Calculated properties

[r2SCAN] Mg₃Cu₂ZnSi₂ (space group P3m1, trigonal): volume per atom = 16 A^3/atom
[SevenNet-l3i5 (machine-learned potential)] Ti₄ZnCoN₂ (space group Amm2, orthorhombic): volume per atom = 12 A^3/atom